First-principles data

At the DFT-PBEsol level, In4SbAs3 [P3m1] (+1.6% biaxial strain in the (0001) plane) shows an energy relative to the unstrained cell of 4.601 meV/atom and a mean in-plane stress, positive in tension of 1.546 GPa.